Calculated properties

1. 4H-silicon carbide in P6_3mc, no. 186, V(C)-V(Si) associate, 4H polytype, charge 0, spin 1, on the hexagonal site of Si and the quasi-cubic site of C, about Cs symmetry, nucleus: C with 4 Si at 1.88 to 1.91 Å, 2.97 Å from the atom with the most spin, mean of 2 alike: PBEsol on HSE06 geometries (remark: the ground state is unsure) A_iso(¹³C) 5.99 MHz, ¹³C anisotropic hyperfine parameter b (A∥ = a + 2b) 1.70 MHz, net spin within the atom's Voronoi cell 0.032 electrons